DFT results

* transition state in the aqueous cleavage of the Si-O bond of Si(CH=CH2)(CH3)2-OSiH3 (a cluster model of a silylated oxide or low-k film) by H3PO4, 3 further explicit waters, etchant at 1 mol/L, direct path with no adduct; at this point: Si-O forms, Si-O breaks and 3 H transfers: ωB97M-V/SMD//B3LYP-D4 bond order (Wiberg) of the Si–O linkage to the departing fragment 0.44, net atomic charge of the silicon centre from intrinsic atomic orbitals 1.48 e, leaving O atom charge (IAO) -0.93 e, Si-O Wiberg bond order (forming bond) 0.28
* second TS of F⁻-induced Si–O bond scission in aqueous Si(GeH<sub>3</sub>)<sub>3</sub>-OH (a molecular model of SiGe), 3 further explicit waters, etchant at 1 mol/L, associative path; at this point: Si-O breaks and 2 H transfers: ωB97M-V/SMD//B3LYP-D4 bond order (Wiberg) of the Si–O linkage to the departing fragment 0.14, net atomic charge of the silicon centre from intrinsic atomic orbitals 0.66 e, leaving O atom charge (IAO) -0.81 e